Simulation summary

(010) HfTiSi2 surface (Pmc2_1), t_film = 10.3 Å / r2SCAN+D3(BJ)-ATM+SOC (remark: doubtful: it includes the strain energy of another functional's geometry) / specific surface energy 2.77 J/m^2
SnSiO4 (Cmmm), Bi-for-Sn substitution, +1% (001) epitaxial strain ({001} in tetragonal indexing), dopant fraction 1/4 / B3LYP (remark: doubtful) / total magnetic moment per cell 0.000 μB / max. atomic spin moment ms 0.000 μB
Mg3Cd2O5 (Immm), (010) surface, 4.4 Å film / r2SCAN+D3(BJ)-ATM / E_vac − E_CBM 3.02 eV
ZrNi, slab model of the (001) surface, thickness of about 8 Å, with substitution of the outermost Ni by Pt / DFT-PBE / density of states within about 0.2 eV of the Fermi energy 0.910 states/eV per atom
Ag2Al5 (R-3m), neutral Ag interstitial, Al-rich case, periodic cell with 28 atoms / MACE-MPA-0 (machine-learned potential) / formation enthalpy 2.63 eV
ZnGa2S4 (zinc thiogallate), Cu-for-Zn substitution in a sheet, 1/4 substitution / MACE-MPA-0 (machine-learned potential) / ΔE_sub 1.11 eV
In2Al8P5Sb5 (Cm) / DFT-PBEsol / volume per atom 25.9 A^3/atom
ScGaS3, neutral Sc-on-Ga antisite in a sheet, periodic cell with 35 atoms / DFT-PBE / vertical distance between the top and bottom atoms 6.112 Å / mean outward relaxation of the nearest neighbours around the defect 0.117 Å / maximum change in position of a host atom 0.168 Å
GeSi7 (R3m), B substituting for Si (site 6 of 7), 1 in 28 / DFT-PBE / ΔE_sub 0.88 eV
InGa2AlO6 (Cm), neutral O-site vacancy (next to 2 Al and 1 Ga), vs. pure elements, 30 atoms/cell / DFT-PBE / formation enthalpy 4.47 eV
TaNb5N10 (Cm) / DFT-r2SCAN (remark: doubtful: it includes the strain energy of another functional's geometry) / formation energy referenced to the Cmcm phases of Ta3N5 and Nb3N5 1.100 meV/atom
SnO2 (P3121), (0001) surface, 6.3 Å film / DFT (LDA) / specific surface energy 1.28 J/m^2